Computed values

CaSiCl6 in R-3 by DFT (r2SCAN) → conduction-band effective mass 1.79 m_e
C6H2B2Cl2O4 in P-1, under 1 GPa pressure by r²SCAN+D3(BJ) (remark: doubtful: two programs disagree under rVV10) → conduction-band effective mass 1.82 m_e
Sc5CuSe6S2 in R3m by BLYP → conduction-band effective mass 0.80 m_e
C28H12F4N4O2S2 in P-1, under 2 GPa pressure by r²SCAN+D3(BJ) (remark: doubtful: two programs disagree under rVV10) → conduction-band effective mass 1.41 m_e
C4H6N4O3S2 in P-1 by r²SCAN+D3(BJ) → conduction-band effective mass 2.93 m_e
LiCuZnHfS4 in P222, uniaxially strained by -2% along [010] by DFT (PBEsol) → conduction-band effective mass 0.49 m_e
W3MoSe6Te2 in Pmm2, +6.75% shear deformation between [010] and [001] by rev-vdW-DF2 (remark: doubtful) → conduction-band effective mass 0.77 m_e
tristrontium tungstate in C2/m by hybrid DFT (HSE06) → conduction-band effective mass 0.95 m_e